First-principles data

DFT (r2SCAN) run on apatite-type Gd5Si3O12N finished: volume = 12.8 Å³ per atom
r²SCAN+rVV10 run on LiAg2VS4 (I-4), (001) slab finished: surface energy = 0.39 J/m²
PET-MAD run on Li2RhBi (F-43m), (110) slab finished: adsorption energy of whole H2O by a learned potential, which relaxed the structures = -1.04 eV
r²SCAN+rVV10 run on HfCl2 (P63/mmc) finished: net magnetic moment = 0.00 μB per atom
r²SCAN+rVV10 run on TeS (P3121) finished: calculated band gap = 0.72 eV
DFT (r2SCAN) run on Ti3TaC3N (Pm-3m) finished: bulk modulus = 293 GPa
DFT (r2SCAN) run on Hf2NbC2N (P-3m1), no spin finished: density = 11.44 g/cm³, cohesive energy = 7.80 eV/atom, states at Fermi level = 0.192 per eV per atom
DFT (r2SCAN) run on Y12PdBi6Se5 (C2/m) finished: volume = 27.8 Å³ per atom
an optimally tuned hybrid (PBE-based) run on SrCaSe2 (R-3m) finished: tuned share of exact exchange at short range = 40.0 %, spread of the Wannier function that it's tuned on = 2.40 Å²
r²SCAN+rVV10 run on Rb9Sc8O16 (Pmm2) finished: formation energy = -2.85 eV per atom
r²SCAN+rVV10 run on W3Ge (I4/mmm) finished: net magnetic moment = 0.00 μB per atom
DFT (r2SCAN) run on Ac2InO2 (I4/mmm) finished: largest atomic moment = 0.71 μB, magnetisation = 0.00 T, lead of parallel spins over the best other order = -51 meV per magnetic atom